Calculated properties

When a CoSi2 contact on Si(110), with Ir segregated at the interface is calculated with r2SCAN, the specific interfacial energy is 0.45 J/m².
When the Fm-3m Ca(100)/P4/nmm ZrSiS(001) interface is calculated with r2SCAN+rVV10, the work of separation W_sep is 1.28 J/m², the shortest interatomic distance across the interface is 2.68 Å and the contact potential V_c is -2.01 eV.